Computed values

At the GGA-PBEsol level, a (10-10) film of TaW6 (about 10 Å thick ({541} on the underlying cubic axes), with Re for the outermost W) shows a work function of 4.69 eV.
According to r2SCAN+SOC, a (311)-oriented surface of Cu3Au-type Pt3In (6.0 Å film) has a work function of 4.92 eV.
At the r2SCAN+SOC level, a (110)-oriented surface of intermetallic ZrPt5Zn4 (space group P4/mmm) (8.2 Å film) shows a work function of 4.47 eV.
According to r2SCAN+SOC, a (001)-oriented surface of intermetallic CrPd4 (space group I4/m) (3.9 Å film) (remark: not the ground state) has a work function of 4.80 eV.
At the HISS level, a (0001)-oriented surface of intermetallic Mg3Au2Ag2 (space group R-3m) (13.4 Å film) (remark: doubtful) shows a work function of 3.71 eV.
According to r2SCAN+SOC, the (110) surface of Rh4Pt5Zn (space group P4/mmm) (7.7 Å film) has a work function of 5.31 eV.
At the GGA-PBEsol level, the (001) surface of AgIn4 (space group I4/m) (7.3 Å film) (remark: doubtful: the cell's symmetry or starting geometry may have kept it from a lower structure) shows a work function of 4.12 eV.
According to rev-vdW-DF2, a 2D sheet of C1 Nb2 Se2 (space group R-3m) (2 layers) (remark: doubtful: the differences between the cells may be largely numerical noise or rounding) has a work function of 5.14 eV.
According to r²SCAN, the (10-10) surface of Sc2SiTe (space group R-3m) (6.8 Å film) has a work function of 3.10 eV.
At the r²SCAN level, a (001)-oriented surface of molybdenum nickel phosphide MoNiP (space group Pnma) (10.4 Å film) shows a work function of 4.05 eV.
According to rev-vdW-DF2, a (11-20)-oriented surface of niobium gallium carbide Nb2GaC (space group R-3m) (9.4 Å film) has a work function of 3.82 eV.
According to GGA-PBEsol, a slab cut parallel to the (010) plane of intermetallic TiRu3Al2 (about 13 Å thick ({110} on the underlying cubic axes), with Ge for the outermost Al) has a work function of 4.74 eV.
At the r²SCAN level, a (110)-oriented surface of lautite (CuAsS) (space group Pnma) (7.1 Å film) shows a work function of 4.93 eV.
At the TM level, a (110)-oriented surface of titanium niobium antimonide Ti2NbSb (space group P4/mmm) (7.3 Å film) shows a work function of 4.25 eV.
According to GGA-PBEsol, a (100)-oriented surface of lanthanum hafnium niobium nitride LaHfNbN3 (space group P21/m) (16.7 Å film) has a work function of 3.06 eV.
At the HISS level, the (110) surface of CaMg4La5 (space group P4/mmm) (5.6 Å film) shows a work function of 3.24 eV.
At the GGA-PBEsol level, a slab cut parallel to the (110) plane of intermetallic Y2ZnIn (about 10 Å thick, with Pb for the outermost In) shows a work function of 3.66 eV.
At the r²SCAN level, a (110)-oriented surface of intermetallic Sc2RuSn (space group P4/mmm) (9.1 Å film) shows a work function of 3.99 eV.
According to HSE, a (100) film of BaAu3Ge (about 12 Å thick (on the ordered crystal's own axes), with Zn for the outermost Au) has a work function of 3.67 eV.
According to GGA-PBEsol, a (100)-oriented surface of intermetallic YCo2Ga2 (space group P4/nmm) (6.0 Å film) has a work function of 4.12 eV.
According to r²SCAN, the (11-20) surface of SrAuAg2 (space group R3m) (7.0 Å film) (remark: doubtful) has a work function of 3.71 eV.
At the r2SCAN+rVV10 level, a (100)-oriented surface of intermetallic LaCo2Ga5 (space group Immm) (6.0 Å film) shows a work function of 4.26 eV.
At the r²SCAN level, the (101) surface of Co2CuAl3 (space group P4/mmm) (8.1 Å film) (remark: doubtful: the cells may be in different spin or electronic states, so their differences needn't come from the stated change) shows a work function of 4.30 eV.
According to GGA-PBEsol, a (10-10)-oriented surface of intermetallic TiCoAl (space group P63/mmc) (7.2 Å film) has a work function of 3.38 eV.